First-principles data

- Ta<sub>3</sub>N<sub>5</sub> (Cmcm), interstitial W atom, in the growth that favours it most, with chemical potentials relative to the elements of 0 eV for W: r2SCAN with HSE06 band edges (remark: a lower state may be missing; an unsure finite-size correction; not checked against measurements) E<sub>f</sub>(q = +6, E<sub>F</sub> = E<sub>VBM</sub>) -7.01 eV, E<sub>f</sub>(q = +5, E<sub>F</sub> = E<sub>VBM</sub>) -5.81 eV, formation energy (E<sub>F</sub> = E<sub>g</sub>/2) -0.20 eV
- cristobalite-like GeSe2 (I-42d), W on Ge's site, in the growth that favours it most, with chemical potentials relative to the elements of -1.83 eV for W and -0.9 eV for Ge: r2SCAN+rVV10 with HSE06 band edges (remark: not checked against measurements) E<sub>f</sub>(q = +2, E<sub>F</sub> = E<sub>VBM</sub>) 1.02 eV, E<sub>f</sub>(q = +1, E<sub>F</sub> = E<sub>VBM</sub>) 1.23 eV, E<sub>f</sub>(q = 0, E<sub>F</sub> = E<sub>VBM</sub>) 2.23 eV, E<sub>f</sub>(q = -1, E<sub>F</sub> = E<sub>VBM</sub>) 3.97 eV, E<sub>f</sub>(q = -2, E<sub>F</sub> = E<sub>VBM</sub>) 5.71 eV, E<sub>f</sub>(q = -3, E<sub>F</sub> = E<sub>VBM</sub>) 8.13 eV